Compound  Case  Functional  Remark  Result
gaseous MoCl4I  name: tetrachloroiodomolybdenum  ωB97X-D3(BJ)  -  zero-point energy 0.170 eV; lowest harmonic vibrational frequency 29 1/cm; highest harmonic vibrational frequency 446 1/cm
Al adatom on Al-terminated D023 Al3Zr(110)  non-reconstructed surface, lowest-γ termination  PBEsol + transition-state theory with r2SCAN vibrations  the same calculation in r2SCAN missed its lab check on pure metals' adatoms  log10 of the surface-defect hopping diffusivity in cm²/s at 300 °C, parallel to [1̄10] -8.2; log10 of the surface mass-transport diffusivity δD (cm³/s) at 100 °C along [1̄10], stoichiometric crystal -23.4; log10 of the surface mass-transport diffusivity δD (cm³/s) at 300 °C along [1̄10], stoichiometric crystal -18.3; log10 of the surface mass-transport diffusivity δD (cm³/s) at 400 °C along [1̄10], stoichiometric crystal -16.8
low-density amorphous structure of InGaZnO₄ at 4.75 grams per cubic centimetre  O atom (neighbours Zn at 1.94 Å (which has 3 O), Zn at 2.06 Å (3 O), In at 2.20 Å (5 O), In at 2.21 Å (5 O); 2.78 Å from the defect) at an O vacancy (charge +2; the missing O was bonded to 1 In and 3 Zn; nearest metals In at 2.0 Å, Zn at 2.0 Å, Zn at 2.3 Å, Zn at 3.1 Å and Zn at 3.2 Å)  r2SCAN with half a core hole  such values missed their lab check; a learned potential made the glass  O K-edge absorption onset shift relative to the same atom without the defect 0.28 eV; O K-edge XAS spectral centroid relative to that of the same atom in the absence of the defect 0.07 eV
a-SiO₂ with a surface OH coverage of 4.1 per nm²  reaction O-H* + MoO2Cl2 → O-MoO2Cl* + HCl at a full inhibitor layer of (3-aminopropyl)triethoxysilane (bound by APTES + H* → SiC7H18NO2* + C2H6O; 1.4 per nm²), 1.45 nm² slab cell, gas phase at 10 Pa  transition-state theory on optB88-vdW//r2SCAN+rVV10  not checked against measurements; an unconfirmed saddle; one patch of a glass that a learned potential made; the slab has a lower form; with estimated vibrations  Arrhenius activation energy for reaction from the adsorbed state (400 °C) 1.18 eV; decadic logarithm of the rate coefficient in s⁻¹ for reaction out of the adsorbed state at 400 °C 4.4; log10 of the rate constant of the reverse reaction in s⁻¹ at 400 °C 11.9; log10 of the reaction probability at 400 °C -7.0